1. monoclinic Gd₃Be₄ScAl₄O₁₆ in Pm, #6: DFT-r2SCAN calculated E_g 4.94 eV
2. trigonal Bi₅NiPd₁₀Te₇ in P3m1, #156: DFT-r2SCAN atomic volume 22.4 Å3/atom
3. hexagonal ScHfFe₃Al in P6₃mc, #186: DFT-r2SCAN B_0 122 GPa
4. monoclinic Sc₃Ta₂S₁₀ in C2/m, #12: r²SCAN+D4 B_0 36 GPa
5. cubic SrZn₃Ti₄O₁₂ in Im-3, #204: DFT-r2SCAN B_0 219 GPa
6. Ba17Hf18N36 in P4mm: DFT-r2SCAN enthalpy of formation -1.52 eV per atom
7. CuAlTe2 in I-42d: a search for surface states (r²SCAN) (remark: may differ on a face or cut of like energy) surface band gap (semilocal DFT) 1.15 eV
8. orthorhombic NiPSe (001) surface in Pbca, #61: DFT-r2SCAN surface formation energy 0.28 J/m2
9. cubic BaCe(O₂)₃ in Pm-3, #200: DFT-r2SCAN atomic volume 12.8 Å3/atom
10. tetragonal YTiSi (001) surface in P4/nmm, #129: DFT-r2SCAN workfunction 2.79 eV
11. Sc4Co7Sb4 in P-43m: DFT-r2SCAN enthalpy of formation -0.45 eV per atom
12. triclinic Ca₄PrTb₃Al₄Te₁₆ (101) surface in P1, #1: r²SCAN+rVV10 surface formation energy 0.53 J/m2
13. cubic Mn₃Al in Fm-3m, #225: DFT-r2SCAN density 5.42 g/cc, E_compound − E_competing phases 26 meV per atom, cohesive energy (E_coh) 3.48 eV per atom, DOS at E_F 0.70 per eV per atom
14. tetragonal MoBe₁₂ in I4/mmm, #139: DFT-r2SCAN density 3.11 g/cc, E_compound − E_competing phases -25 meV per atom, cohesive energy (E_coh) 4.07 eV per atom, DOS at E_F 0.12 per eV per atom [lab value: density 3.03 g/cm³ (X-ray density)]
15. monoclinic RbSr₃Cu₁₁FeO₁₆ in Cm, #8: DFT-HSE06 calculated E_g 2.13 eV
16. TiBe2C2 in P-3m1: DFT-r2SCAN density 3.68 g/cc, E_compound − E_competing phases 8 meV per atom, cohesive energy (E_coh) 6.06 eV per atom, DOS at E_F 0.10 per eV per atom
17. orthorhombic Ti₈Ir₄PtAu₃Zn₂ in Amm2, #38: DFT-r2SCAN B_0 170 GPa
18. monoclinic Sc₃MoN₄ in P2/c, #13: r²SCAN+rVV10 density 5.50 g/cc, E_compound − E_competing phases -10 meV per atom, cohesive energy (E_coh) 6.58 eV per atom
19. cubic Co₂NbGa (331) surface in Fm-3m, #225: DFT-r2SCAN surface formation energy 2.64 J/m2
20. Ir3Be2Al in P-3m1, (20-21) surface: DFT-r2SCAN surface formation energy 2.83 J/m2
21. hexagonal Hf₂PbN (0001) surface in P6₃/mmc, #194: DFT-r2SCAN (remark: on the Hf side of (0001), next to Hf) E_a(H₂O* dissociation, r2SCAN) 0.21 eV, E_TS(H₂O dissociation, r²SCAN) -0.63 eV, adsorption energy ΔE_ads of H₂O dissociated into neighboring fragments, calculated with r2SCAN -4.13 eV
22. Ge2S3 in P-31m: DFT-HSE06 calculated E_g 3.25 eV
23. tetragonal Co₃Ir₄Al in P4/mmm, #123: DFT-r2SCAN site magnetic moment (max.) 2.16 μB, net magnetization 0.42 T, absolute spin polarisation at the Fermi level 8 %
24. wolframite-type scandium tantalate: evGW0 calculated E_g 6.70 eV
25. tetragonal Mg₈Ni₇RuRh₈In₈ in I-4m2, #119: DFT-r2SCAN atomic volume 15.1 Å3/atom
26. hexagonal aluminum monotelluride in P6₃/mmc, #194: a fit to the RPA's screening (on r²SCAN's bands) inverse range of the dielectric screening 1.11 Å⁻¹
27. trigonal CaScHfN₃ in P3₁12, #151: DFT-r2SCAN magnetic moment per atom 0.00 μB/atom
28. trigonal PbZnO₂ in P3₁21, #152: DFT-HSE06 calculated E_g 2.91 eV
29. orthorhombic IrGe in Pnma, #62: DFT-r2SCAN density 14.05 g/cc, E_compound − E_competing phases -16 meV per atom, cohesive energy (E_coh) 5.82 eV per atom, DOS at E_F 0.52 per eV per atom
30. orthorhombic Sc₂ZrGa in Cmcm, #63: DFT-r2SCAN density 4.98 g/cc, cohesive energy (E_coh) 4.48 eV per atom, DOS at E_F 0.623 per eV per atom
31. hexagonal PdCuIn₂ in P6₃/mmc, #194: rev-vdW-DF2 atomic volume 18.6 Å3/atom
32. orthorhombic Zr₂In₂Si₃Te in Pmmm, #47: r²SCAN+rVV10 calculated E_g 0.00 eV